We ran DFT-r2SCAN on Ti3Zn2O8 (C2/m) and found that its mean Bader charge (Zn) is 1.38 e, its mean Bader charge (Ti) is 2.33 e and its mean Bader charge (O) is -1.22 e.
When AgP3O9 (C222_1) is calculated with r2SCAN shifted to the HSE06 gap, the refractive index at long wavelengths is 2.69, the electronic permittivity is 7.21, the refractive index at 589 nm is 1.64, the birefringence at long wavelengths is 0.198, the birefringence at 589 nm is 1.860 and the onset of direct absorption at 1 per μm is 1.62 eV.
When C6H18Cl4P2Re (P21/c) is calculated with r2SCAN+rVV10, the net magnetic moment is 0.10 μB per atom.
When Y8As4PSe3 (R-3m) is calculated with DFT-r2SCAN, the field gradient Vzz (P) is -0.47 ×10²¹ V/m², the field gradient's asymmetry (P) is 0.00, the field gradient Vzz (Se) is 1.30 ×10²¹ V/m² and the field gradient's asymmetry (Se) is 0.93.
We ran r2SCAN+rVV10 on BiAg2TlI6 (R3) and found that its field gradient Vzz (Tl) is 3.81 ×10²¹ V/m², its field gradient's asymmetry (Tl) is 0.00, its field gradient Vzz (Bi) is 2.17 ×10²¹ V/m², its field gradient's asymmetry (Bi) is 0.00, its quadrupole coupling size (Bi) is 22.1 MHz and its highest NQR line (Bi) is 3.69 MHz.
When Y3Rh3Ga8 (Immm) is calculated with DFT-r2SCAN, the nearest neighbours (Rh–Ga) is 2.53 Å, the nearest neighbours (Y–Rh) is 2.97 Å and the nearest neighbours (Y–Ga) is 3.03 Å.
We ran r2SCAN+U on NaUO5P (C2/c) and found that its electron density of states mass is 11 m_e, its effective density of conduction states at 300 K is 9.3e+20 per cm³, its distance to the next conduction band of its spin is 0.03 eV, its hole density of states mass is 26 m_e, its effective density of valence states at 300 K is 3.3e+21 per cm³ and its distance to the next valence band of its spin is 0.09 eV.
When BaNiPaS3 (Cmcm) is calculated with DFT-r2SCAN, the distance to the next valence band of its spin is 0.00 eV.
We ran DFT-r2SCAN on Sn4Cu8Ca3 (P6_3mc) and found that its states at the Fermi level per eV per atom of its element (Ca 3d) is 0.37, its states at the Fermi level per eV per atom of its element (Cu 3d) is 0.11, its states at the Fermi level per eV per atom of its element (Sn 5s) is 0.032 and its states at the Fermi level per eV per atom of its element (Sn 5p) is 0.57.
We ran r2SCAN+rVV10 on ThLiKTe3 (Cmcm) and found that its electrons per atom (filled shells, K 3p) is 6.0, its band centre from the valence band top (filled shells, K 3p) is -13.46 eV, its electrons per atom (filled shells, Th 6d) is 2.4, its electrons per atom (filled shells, Th 5f) is 0.6, its band centre from the valence band top (filled shells, Th 5f) is -0.72 eV and its electrons per atom (filled shells, Te 5s) is 1.7.
When Mo3MnB3 (Cmcm) is calculated with r2SCAN + spin-orbit coupling, the magnetic anisotropy constant is 0.72 MJ/m³, the magnetic anisotropy energy is 0.33 meV per magnetic atom, the magnetic anisotropy field is 5.7 T, the magnetic hardness parameter is 3.01, the bound on the energy product is 20 kJ/m³ and the spin magnetisation is 0.32 T.
When YAgCuTe3 (P21/m) is calculated with r2SCAN+rVV10, the unscreened plasma energy of free electrons is 2.29 eV, the least unscreened plasma energy over polarisations is 1.32 eV, the lowest plasmon is 15.33 eV, the sunlight absorbed by an opaque piece is 64 %, the daylight through a 10 nm film is 52 % and the width of hyperbolic range is 0.00 eV.
We ran r2SCAN shifted to the HSE06 gap on Np3RbCs2O12 (R-3m) and found that its onset of direct absorption at 1 per μm is 3.25 eV, its computed onset above band gap is 0.48 eV, its onset of direct absorption at 10 per μm is 3.31 eV, its direct absorption at 589 nm is 0.00 per μm and its efficiency of an ideal solar cell 0.5 μm thick by direct absorption is 3.1 %.
We ran DFT-r2SCAN on InNb5 (P4/mmm) and found that its bulk modulus is 159 GPa.
We ran r2SCAN + spin-orbit coupling on Ti4Bi8O21 (C2) and found that its valence spin splitting is 9 meV, its conduction spin splitting is 12 meV and its conduction spin splitting coefficient α is 0.18 eV Å.
When TaNbAuC (R3m) is calculated with DFT-r2SCAN, the interband ε2 (0.5 eV) is 16, the interband ε2 (0.75 eV) is 26, the interband ε2 (1 eV) is 25, the interband ε2 (1.25 eV) is 30, the interband ε2 (1.5 eV) is 32 and the interband ε2 (2 eV) is 19.